Calculated properties

Task: estimate the HISS result for a (110)-oriented surface of Zr2CoGe [P21/m] (9.0 Å thick film).
Answer: calculated band gap 0.00 eV

Task: estimate the PBEsol result for a (110)-oriented surface of BaSiF6 [Fm-3m] (12.1 Å thick film).
Answer: calculated band gap 5.30 eV

Q: What does HSE06 give for the (11-20) surface of Ca2MgO3 [P-3m1] (4.9 Å film)?
A: The calculated band gap is 2.80 eV.

Q: What does HSE06 give for Ag2HgSiS3Te [Cm]?
A: The calculated band gap is 1.16 eV.

Q: What does N12 give for the (101) surface of FeCo4Ga5 [P4/mmm] (11.1 Å film)?
A: The calculated band gap is 0.00 eV.

Q: What does r2SCAN give for a (100)-oriented surface of SrMgPdGe2 [I-4m2] (4.3 Å thick film)?
A: The calculated band gap is 0.00 eV.

Task: estimate the HSE12s result for a (100)-oriented surface of Ni3Al [Pmmn] (8.1 Å thick film).
Answer: calculated band gap 0.00 eV
Experiment gives bulk Ni3Al (Cu3Au type, Pm-3m) a band gap of 0 eV (a metal, no gap).

Q: What does SCAN give for D0c Pt3Al?
A: The calculated band gap is 0.00 eV.